Relaxed structures from a DFT study of the recoil ejection of ZnF from the surface of initially bare wurtzite ZnO(10-10), then modified (O replaced by 2 F: 4.5 per nm²); 4 Zn-F and 1 F-Zn bonds to the surface and whose Zn lies 0.88 Å below the highest atom

They can include metastable forms, forms that only their symmetry keeps from distorting, and reference structures, such as a clean host or a free molecule. Many lattices were held, and may come from another functional. Learned potentials proposed many of the starting structures, and made any amorphous part.

A slab (12 F, 58 O and 64 Zn atoms), relaxed in r2SCAN with the first 64 atoms held:
134
Lattice="12.9027 0 0 0 10.3924 0 0 0 24.7" pbc="T T F"
O 1.611 1.972 2
O 4.837 1.972 2
O 8.062 1.972 2
O 11.288 1.972 2
O 1.611 7.168 2
O 4.837 7.168 2
O 8.062 7.168 2
O 11.288 7.168 2
Zn 1.607 0.163 2.344
Zn 4.833 0.163 2.344
Zn 8.059 0.163 2.344
Zn 11.284 0.163 2.344
Zn 1.607 5.359 2.344
Zn 4.833 5.359 2.344
Zn 8.059 5.359 2.344
Zn 11.284 5.359 2.344
Zn 3.224 2.578 2.815
Zn 6.45 2.578 2.815
Zn 9.675 2.578 2.815
Zn 12.901 2.578 2.815
Zn 3.224 7.774 2.815
Zn 6.45 7.774 2.815
Zn 9.675 7.774 2.815
Zn 12.901 7.774 2.815
O 3.22 4.541 2.964
O 6.446 4.541 2.964
O 9.671 4.541 2.964
O 12.897 4.541 2.964
O 3.22 9.737 2.964
O 6.446 9.737 2.964
O 9.671 9.737 2.964
O 12.897 9.737 2.964
O 0.003 1.941 4.765
O 3.228 1.941 4.765
O 6.454 1.941 4.765
O 9.68 1.941 4.765
O 0.003 7.137 4.765
O 3.228 7.137 4.765
O 6.454 7.137 4.765
O 9.68 7.137 4.765
Zn -0.001 5.179 4.878
Zn 3.225 5.179 4.878
Zn 6.45 5.179 4.878
Zn 9.676 5.179 4.878
Zn -0.001 10.376 4.878
Zn 3.225 10.376 4.878
Zn 6.45 10.376 4.878
Zn 9.676 10.376 4.878
Zn 1.616 2.556 5.675
Zn 4.841 2.556 5.675
Zn 8.067 2.556 5.675
Zn 11.293 2.556 5.675
Zn 1.616 7.752 5.675
Zn 4.841 7.752 5.675
Zn 8.067 7.752 5.675
Zn 11.293 7.752 5.675
O 1.612 4.53 5.758
O 4.838 4.53 5.758
O 8.064 4.53 5.758
O 11.289 4.53 5.758
O 1.612 9.726 5.758
O 4.838 9.726 5.758
O 8.064 9.726 5.758
O 11.289 9.726 5.758
O 1.642 1.93 7.58
O 4.809 1.958 7.572
O 8.089 1.953 7.598
O 11.262 1.955 7.591
Zn 1.509 5.203 7.599
Zn 4.943 5.21 7.572
Zn 8.145 5.181 7.618
Zn 11.281 5.172 7.631
O 1.621 7.142 7.604
O 4.839 7.143 7.615
O 8.042 7.146 7.558
O 11.304 7.141 7.562
Zn 1.618 10.326 7.636
Zn 4.826 10.37 7.63
Zn 8.068 10.379 7.625
Zn 11.295 10.382 7.634
F 3.239 4.423 8.308
Zn 0.006 2.566 8.503
Zn 6.445 2.569 8.483
O 9.687 4.467 8.538
O 6.497 4.552 8.513
Zn 9.677 7.798 8.454
O 6.44 9.728 8.528
O 12.898 9.71 8.538
Zn 3.223 2.382 8.647
Zn 9.682 2.504 8.646
O 12.889 4.547 8.557
Zn 3.222 7.689 8.643
Zn 6.466 7.777 8.553
Zn 12.893 7.751 8.574
O 3.241 9.702 8.583
O 9.68 9.785 8.594
O 9.604 7.021 10.22
O 0.037 1.861 10.304
O 6.328 1.896 10.295
Zn 6.465 5.302 10.297
Zn 9.794 5.094 10.394
Zn 0.13 10.334 10.42
Zn 6.545 10.366 10.383
Zn 9.581 0.077 10.472
O 3.25 1.833 10.517
Zn 12.879 5.202 10.466
O 3.213 7.065 10.483
O 6.574 7.202 10.511
O 12.812 7.166 10.478
Zn 3.109 10.283 10.47
O 9.669 2.034 10.674
F 1.73 4.365 10.766
F 4.786 4.477 10.809
F 8.016 4.436 11.171
F 11.276 9.63 11.154
Zn 4.852 7.583 11.336
F 4.863 9.601 11.29
Zn 7.878 2.383 11.433
Zn 11.566 2.688 11.44
O 11.32 4.564 11.352
Zn 11.157 7.55 11.356
Zn 1.599 7.769 11.418
Zn 8.279 7.896 11.395
O 1.596 9.651 11.41
O 8.048 9.784 11.36
Zn 1.642 2.455 11.529
Zn 4.839 2.565 11.527
Zn 3.176 5.317 11.936
F 3.291 3.392 12.647
F 6.447 2.575 12.744
F 1.645 6.305 12.683
F 9.813 7.654 12.718
F 0.173 2.493 12.788
F 4.617 6.375 12.814
